Simulation summary

formula & symmetry & system & theory & N(E) within ~0.4 eV of EF [states/eV per atom] \\
\hline
MoPd₄ & I4/m & neutral Hᵢ defect, periodic cell with 30 atoms & DFT (PBEsol) & 0.738 \\